DFT results

When Ag2Co3Cu [C2/m, no. 12] is calculated with EAM (force field), the shear modulus (Hill average) is 41.23 GPa, the Young's modulus (Hill average) is 112.9 GPa, the Poisson's ratio (Hill average) is 0.369, the longitudinal speed of sound in a polycrystal is 4.615 km/s, the transverse speed of sound in a polycrystal is 2.101 km/s and the elastic Debye temperature is 296.0 K.
We ran GGA-PBEsol on AgCsO2Rb4Te [P4/mmm, no. 123] and found that its static permittivity is 8.5.
We ran PET-OMat-S (machine-learned potential) on BaCuNiSi [P-6m2, no. 187] and found that its elastic constant C44 is 8.66 GPa, its Poisson's ratio (Hill average) is 0.335, its longitudinal speed of sound in a polycrystal is 4.112 km/s, its transverse speed of sound in a polycrystal is 2.051 km/s and its elastic Debye temperature is 249.0 K.
We ran GGA-PBEsol on Br4Cl2Rb2Zr [C2/m, no. 12] (+2% uniaxial strain along [010], other dimensions held) and found that its mean electronic relative permittivity is 3.424 and its long-wavelength refractive index (mean over directions) is 1.851.